Calculated properties

Crystal	Symmetry	Method	Result
C₇H₇Br₂N	P2₁/c	r²SCAN + SOC	valence-band spin splitting 0.00 meV; valence-band linear Rashba/Dresselhaus spin-splitting coefficient 0.00 eV Å; energy separation of the spin-split conduction bands 0.00 meV; conduction-band spin-splitting coefficient α 0.00 eV Å
C₁₉H₁₆AuClN₂	Cc	r²SCAN + SOC	valence-band spin splitting 9 meV; valence-band linear Rashba/Dresselhaus spin-splitting coefficient 0.08 eV Å; energy separation of the spin-split conduction bands 0.00 meV
Ag₁₀Ge₄O₁₃	P1̄	r²SCAN + SOC	valence-band spin splitting 0.00 meV; valence-band linear Rashba/Dresselhaus spin-splitting coefficient 0.00 eV Å; energy separation of the spin-split conduction bands 0.00 meV; conduction-band spin-splitting coefficient α 0.00 eV Å
AgMoAsO₆	P3̄1c	r²SCAN + SOC	valence-band spin splitting 0.00 meV; valence-band linear Rashba/Dresselhaus spin-splitting coefficient 0.00 eV Å; energy separation of the spin-split conduction bands 0.00 meV; conduction-band spin-splitting coefficient α 0.00 eV Å
Sr₃B₂S₆	C2/c	r²SCAN + SOC	valence-band spin splitting 0.00 meV; valence-band linear Rashba/Dresselhaus spin-splitting coefficient 0.00 eV Å; energy separation of the spin-split conduction bands 0.00 meV; conduction-band spin-splitting coefficient α 0.00 eV Å
Ba5Sb2O2	C2/m	r²SCAN + SOC	valence-band spin splitting 0.00 meV; valence-band linear Rashba/Dresselhaus spin-splitting coefficient 0.00 eV Å; energy separation of the spin-split conduction bands 0.00 meV; conduction-band spin-splitting coefficient α 0.00 eV Å
BaMgSiS₄	P2₁/m	r²SCAN + SOC	valence-band spin splitting 0.00 meV; valence-band linear Rashba/Dresselhaus spin-splitting coefficient 0.00 eV Å; energy separation of the spin-split conduction bands 0.00 meV; conduction-band spin-splitting coefficient α 0.00 eV Å
Cs₂HfIBr₅	I4mm	r²SCAN + SOC	valence-band spin splitting 0.00 meV; energy separation of the spin-split conduction bands 0.00 meV